r2SCAN run on Cd4Ge4As7P (space group #160) (remark: doubtful: it includes the strain energy of another functional's geometry) finished: energy of mixing from CdGeP2 and CdGeAs2 in the Cm structure = -10.66 meV/atom